{"compound": "one Sn interstitial in hydrogenated amorphous silicon carbide, a-SiC:H, at 42% H", "system": "net charge 0, mean of per-cell minimum-energy sites", "method": "DFT-r2SCAN", "remark": "this method missed its lab check; the glass is a bond-switching model", "separation of the tin atom from its closest neighbor [Å]": 1.88}
{"compound": "carborundum (SiC)", "space_group": "P6₃mc", "system": "Sn replacing Si at an edge-type threading dislocation with an a-type Burgers vector, 4H polytype, b = 1/3⟨11-20⟩, line direction [0001], slip plane (11̄00), lowest-energy core found, defect spacing 10.1 Å along the line", "method": "DFT-r2SCAN", "nearest-neighbour distance of Sn in the bulk, charge state 0 [Å]": 2.09, "net charge on the tin atom from Löwdin population analysis, for the bulk defect with total charge 0 [e]": 1.09, "relaxation volume Ω_rel in the bulk for charge state 0 [Å³]": 9.6}
{"compound": "an extra Sn atom in amorphous La2O3", "system": "charge +3, mean over cells' lowest sites", "method": "DFT-r2SCAN", "remark": "this method missed its lab check; a learned potential made the glass; an electronic state is unsure", "separation of the tin atom from its closest neighbor [Å]": 2.00}